First-principles data

the CuInSi4P4 (1-10) surface (P1) was studied in DFT (r2SCAN) (remark: may be polar), where its surface energy equals 1.09 J/m2.